Simulation summary

With r²SCAN, we obtain for the Mo_Si substitutional defect at the (011) twin boundary in MnP-type NiSi (most stable site, one solute atom per 0.66 nm²) a d_min(Mo-Ni) at the Mo solute of 2.38 Å, a d_min(Mo-Si) at the Mo solute of 2.51 Å, a Bader charge of solute Mo of 0.66 e, a Hirshfeld magnetic moment of the molybdenum solute of 0.00 μB and a Voronoi volume of the Mo solute of 14.0 Å³.